DFT results

Compound & System & Method & Remark & Result \\
\hline
hydroxylated β-Ga2O3(010), with 5.8 terminal OH and 5.8 bridging OH per nm² & C atom (in C2H6GaO3; bonded to 3 H and O) of the adsorbed product of the step O-GaMe2* + O3 → O-GaMe(OOOMe)* (earlier: GaMe3 binds at O-H and loses Me as CH4), coverage 0.73 per nm² & PBEsol ΔSCF on r²SCAN+rVV10 geometries & its lab check passed, but had no case like this; the product may have lower forms & C 1s binding energy (referenced to the vacuum level of the adsorbate-free surface, calibrated to one measured line) 291.03 eV \\
(101) face of alpha-cristobalite SiO2 carrying 4.9 hydroxyls per square nanometre as single silanols & C atom (in C2H7NOSb; bonded to 3 H and N; C-N 1.46 Å) of the adsorbed product of the step O-Sb(NMe2)2* + H2O → O-Sb(NMe2)(OH)* + HNMe2 (earlier: Sb(NMe2)3 binds at O-H and loses NMe2 as HNMe2), adsorbed at an areal density of 0.61/nm² & PBEsol ΔSCF on r²SCAN+rVV10 geometries & its lab check passed, but had no case like this; the product may have lower forms; less sure, as electrons probably drifted into a level that the hole pulls down & C 1s binding energy (referenced to the vacuum level of the adsorbate-free surface, calibrated to one measured line) 291.47 eV \\
bare Mo(110) & C atom (in C2H6FSi; bonded to 3 H and Si, and to Mo of the surface) of reacted SiMe3F (split into C2H6FSi (on Mo) and CH3 (on Mo)), coverage 0.89 per nm² & PBEsol ΔSCF on r²SCAN+rVV10 geometries & its lab check passed, but had no case like this; other products may be lower & C 1s binding energy (referenced to the Fermi level, calibrated to one measured line) 284.03 eV \\
clean NiSi(010) surface (indexed in Pnma with b as the shortest axis) & C atom (in C3H9Si; bonded to 3 H and Si; one of 3 alike) of reacted SiMe3(NHSiMe3) (split into C3H9Si (on Si) and C3H10NSi (on Si)), adsorbed at an areal density of 0.44/nm² & RPBE ΔSCF on r²SCAN+rVV10 geometries & its lab check passed, but had no case like this; the thin slab distorts; the surface is metastable, as it has a lower form; other products may be lower & C 1s binding energy (referenced to the Fermi level, calibrated to one measured line) 284.00 eV \\
bare amorphous HfO2 & C atom (in C2H5O; bonded to 2 H, O and C) of reacted EtOH (split into C2H5O (on Hf) and H (on O)), coverage 0.84 per nm² & r²SCAN ΔSCF on r²SCAN+rVV10 geometries & its lab check passed, but had no case like this; one small patch, and a learned potential made the glass; other products may be lower & C 1s binding energy (referenced to the vacuum level of the adsorbate-free surface, calibrated to one measured line) 291.64 eV \\
TiO2(001) (anatase, hydroxylated, terminal OH at 4.7 nm⁻²) & C atom (in C12H30N3Ti; bonded to 3 H and C; one of 6 alike) of the adsorbed product of the step O-H* + Ti(NEt2)4 → O-Ti(NEt2)3* + HNEt2, adsorbed at an areal density of 0.78/nm² & PBEsol ΔSCF on r²SCAN+rVV10 geometries & its lab check passed, but had no case like this; the real surface's full reconstruction is left out; the product may have lower forms & C 1s binding energy (referenced to the vacuum level of the adsorbate-free surface, calibrated to one measured line) 289.76 eV \\
pristine Ta(110) & C atom (in C5H12AlO; bonded to 3 H and C) of reacted AlMe2(OiPr) (split into C5H12AlO (on Ta) and H (on Ta)), adsorbed at an areal density of 0.81/nm² & RPBE ΔSCF on r²SCAN+rVV10 geometries & its lab check passed, but had no case like this; other products may be lower & C 1s binding energy (referenced to the Fermi level, calibrated to one measured line) 285.23 eV \\
hydroxylated α-Al2O3(0001) termination with 15.3 μ-OH/nm² & C atom (in a molecule with no bond to the surface; bonded to O and Co; one of 2 alike) of intact adsorbed CoCp(CO)2, adsorbed at an areal density of 0.73/nm² & r²SCAN ΔSCF on r²SCAN+rVV10 geometries & its lab check passed, but had no case like this; less sure, as electrons probably drifted into a level that the hole pulls down & C 1s binding energy (referenced to the vacuum level of the adsorbate-free surface, calibrated to one measured line) 292.13 eV \\
bare Si0.5Ge0.5(100), with buckled dimers (p(2×2)) & C atom (in CH3; bonded to 3 H, and to Si of the surface) of reacted AlMe2(OiPr) (split into C4H10AlO (on Ge and Si) and CH3 (on Si)), coverage 0.82 per nm² & HSE06 ΔSCF on r²SCAN+rVV10 geometries & its lab check passed, but had no case like this; one random arrangement of the alloy; other products may be lower & C 1s binding energy (referenced to the vacuum level of the adsorbate-free surface, calibrated to one measured line) 288.92 eV \\
pristine W(110) & C atom (bonded to O and Co, and to 3 W of the surface; one of 2 alike) of intact adsorbed CoCp(CO)2, adsorbed at an areal density of 0.88/nm² & r²SCAN ΔSCF on r²SCAN+rVV10 geometries & its lab check passed, but had no case like this; at best metastable, as a reacted form is lower & C 1s binding energy (referenced to the Fermi level, calibrated to one measured line) 284.55 eV \\
bare Co(0001) & C atom (bonded to H, 2 C and Ru, and to Co of the surface) of intact adsorbed RuCp2, coverage 1.19 per nm² & PBEsol ΔSCF on r²SCAN+rVV10 geometries & its lab check passed, but had no case like this; partly dissociated, with a bond stretched by over 18%; at best metastable, as a reacted form is lower & C 1s binding energy (referenced to the Fermi level, calibrated to one measured line) 284.33 eV \\
bare Rh(111) & C atom (bonded to H and 2 C, and to Rh of the surface; one of 6 alike) of intact adsorbed CoCp2, coverage 1.01 per nm² & RPBE ΔSCF on r²SCAN+rVV10 geometries & its lab check passed, but had no case like this; partly dissociated, with a bond stretched by over 18%; includes a rearrangement of the slab & C 1s binding energy (referenced to the Fermi level, calibrated to one measured line) 284.23 eV \\
(0001)-oriented hexagonal La2O3 with a hydroxylated surface carrying 10.0 OH sites per nm² & C atom (bonded to O and 2 C) of intact adsorbed hexafluoroacetylacetone (enol), adsorbed at an areal density of 0.83/nm² & r²SCAN ΔSCF on r²SCAN+rVV10 geometries & its lab check passed, but had no case like this; one of several forms of this termination; the surface is metastable, as it has a lower form; a bond of the surface opens; a little less sure, as it converged slowly & C 1s binding energy (referenced to the vacuum level of the adsorbate-free surface, calibrated to one measured line) 290.33 eV \\
clean β-Si3N4(0001) surface & C atom (bonded to H and 2 C; C-C 1.36 to 1.42 Å; one of 2 alike) of intact adsorbed HfCp(NMe2)3, adsorbed at an areal density of 0.67/nm² & HSE06 ΔSCF on r²SCAN+rVV10 geometries & its lab check passed, but had no case like this; the surface is metastable, as it has a lower form; partly dissociated, with a bond stretched by over 18%; at best metastable, as a reacted form is lower & C 1s binding energy (referenced to the vacuum level of the adsorbate-free surface, calibrated to one measured line) 289.96 eV \\
monoclinic ZrO2(-111) hydroxylated to 4.5 bridged OH groups/nm² & C atom (bonded to 3 H and C) of intact adsorbed SiMe3(OEt), adsorbed at an areal density of 0.75/nm² & PBEsol ΔSCF on r²SCAN+rVV10 geometries & its lab check passed, but had no case like this; a bond of the surface opens & C 1s binding energy (referenced to the vacuum level of the adsorbate-free surface, calibrated to one measured line) 290.21 eV \\
pristine Cu(111) & C atom (bonded to H, N and 2 C; one of 2 alike) of intact adsorbed (di-sec-butylamino)silane, adsorbed at an areal density of 1.14/nm² & RPBE ΔSCF on r²SCAN+rVV10 geometries & its lab check passed, but had no case like this; the hole is probably overscreened in this small cell & C 1s binding energy (referenced to the Fermi level, calibrated to one measured line) 285.67 eV \\